Calculations on Re$_4$Os$_5$Pd [#38] with r2SCAN yield a density of 20.98 g cm⁻³, an E$_{coh}$ of 7.54 eV atom⁻¹ and a total DOS at the Fermi energy of 0.53 per eV per atom.

With PBE, we obtain for K$_2$CdO$_2$ [#139] a density of 3.30 g cm⁻³, an energy above the lowest-energy combination of other phases of 13 meV per atom and an E$_{coh}$ of 2.88 eV atom⁻¹.

With r²SCAN+U+rVV10, we obtain for TlMoBr2Cl4 [C2] a density of 4.49 g cm⁻³ and an energy above the lowest-energy combination of other phases of 12 meV per atom.

With PBE, we obtain for Ni$_2$Be$_3$B$_2$ [#15] a density of 5.03 g cm⁻³, an energy above the lowest-energy combination of other phases of 56 meV per atom, an E$_{coh}$ of 4.97 eV atom⁻¹ and a total DOS at the Fermi energy of 0.21 per eV per atom.

Calculations on Li$_5$AuBi$_2$ [#122] with r²SCAN+rVV10 yield a density of 7.25 g cm⁻³, an E$_{coh}$ of 2.64 eV atom⁻¹ and a total DOS at the Fermi energy of 0.004 per eV per atom.

Calculations on MnVO$_3$ [#148] with r2SCAN yield a density of 4.93 g cm⁻³ and an energy above the lowest-energy combination of other phases of -2 meV per atom.

In the lab, TlSbS2 (weissbergite, P-1) shows a density of 5.79 g/cm³. With r2SCAN, we obtain for TlSbS2 [P21/c] a density of 5.93 g cm⁻³, an energy above the lowest-energy combination of other phases of 13 meV per atom and an E$_{coh}$ of 3.04 eV atom⁻¹.

With r²SCAN+D3, we obtain for EuCl$_2$·2H$_2$O [#15] a density of 3.68 g cm⁻³ and an energy above the lowest-energy combination of other phases of -24 meV per atom.

With r2SCAN, we obtain for RbMnCrS$_2$ [#67] a density of 3.84 g cm⁻³, an energy above the lowest-energy combination of other phases of 23 meV per atom and an E$_{coh}$ of 3.77 eV atom⁻¹.

In experiments on MnO (manganosite, periclase group, Fm-3m), the density is 5.365 g/cm³. With r²SCAN+U, we obtain for wurtzite MnO [P63mc] a density of 4.43 g cm⁻³ and an energy above the lowest-energy combination of other phases of -59 meV per atom.

Calculations on LiCuO2 [C2/c] with r²SCAN+rVV10 yield a density of 4.16 g cm⁻³ and an E$_{coh}$ of 4.10 eV atom⁻¹.

Calculations on KCuCoSe$_2$ [#66] with r²SCAN+rVV10 yield a density of 4.96 g cm⁻³, an energy above the lowest-energy combination of other phases of -14 meV per atom and an E$_{coh}$ of 3.74 eV atom⁻¹.

With PBE, we obtain for Cs$_2$HgTe$_2$ [#72] a density of 4.98 g cm⁻³, an energy above the lowest-energy combination of other phases of -73 meV per atom and an E$_{coh}$ of 2.09 eV atom⁻¹.

Calculations on KCoF$_4$ [#11] with r²SCAN+U yield a density of 3.06 g cm⁻³.

Calculations on LuRu$_3$Si$_2$ [#191] (nonmagnetic calculation) with r2SCAN yield a density of 9.45 g cm⁻³, an E$_{coh}$ of 6.08 eV atom⁻¹ and a total DOS at the Fermi energy of 0.874 per eV per atom.

Calculations on TlAgSr$_2$O$_4$ [#65] with r2SCAN yield a density of 7.31 g cm⁻³, an energy above the lowest-energy combination of other phases of 58 meV per atom, an E$_{coh}$ of 4.25 eV atom⁻¹ and a total DOS at the Fermi energy of 0.03 per eV per atom.